Simulation summary

Ag5Li3 (P3m1) was studied in MACE-MPA-0 (machine-learned potential), where its C44 equals 10.70 GPa. LuBiV2O8 (I-4) was studied in GGA-PBE, where its crystallographic density Dx equals 6.918 g cm⁻³, its ⟨dNN⟩ equals 1.847 angstrom, its lattice parameter a equals 5.082 angstrom, its unit cell dimension c equals 11.41 angstrom, its average bond length from Lu to its 8 closest atoms equals 2.352 angstrom and its average bond length from Bi to its 8 closest atoms equals 2.452 angstrom. NiPd2PtSi4 (P4mm) (-2.4% biaxial strain in the (001) plane) was studied in GGA-PBE, where its DOS near EF (about ±0.4 eV) equals 0.272 states/eV per atom. A neutral missing Pb atom (v_Pb) (site 2 of 2) in SnPb4S5 (Immm) (pure-element reservoirs, 30-atom supercell) was studied in r²SCAN, where its formation energy equals 1.37 eV. TiNbBa2O6 (P4/mmm) was studied in GGA-PBEsol, where its DOS near EF (about ±0.4 eV) equals 0.209 states/eV per atom. Ba3ZrSn2O9 (P-3m1) was studied in rigid-ion Morse (force field), where its G_Hill equals 94.83 GPa, its VRH Young's modulus equals 237.9 GPa, its maximum phonon frequency at Γ (simulation cell) equals 844.5 cm^-1, its BaSnO3–BaZrO3 mixing energy (Pm-3m endmembers as reference) equals -0.210 meV per atom, its Hill-averaged Poisson ratio equals 0.254 and its speed of sound (longitudinal, polycrystalline) equals 6.478 km s⁻¹. Al2PAs (R3m) was studied in HSE06@PBE, where its computed widest band gap in the vicinity of the Fermi level equals 2.051 eV and its computed energy separation between the highest filled and lowest empty states equals 2.051 eV. Sn3SSe5 (P31m) was studied in PET-OMat-S+D3(BJ) (machine-learned potential), where its E_f equals -0.41 eV per atom. Within GGA-PBE, NaBaIn2GaP4 (P-42m) is found to have an E_f of -0.22 eV per atom. NbVN2 (P3m1) was studied in PET-OMat-S (machine-learned potential) (remark: without LO-TO splitting), where its highest phonon wavenumber at q = 0 (without LO–TO splitting) equals 571 cm^-1. A neutral missing Pt atom (v_Pt) in 1T-PtSe2 (biaxial ε∥ = -1.5% on (0001), 27 atoms/cell) was studied in GFN1-xTB (tight binding), where its DOS near EF (about ±0.4 eV) equals 0.438 states/eV per atom. Within PET-MAD-S 1.6 (machine-learned potential), InCuSSe (P3m1) is found to have an E_f of -0.52 eV per atom.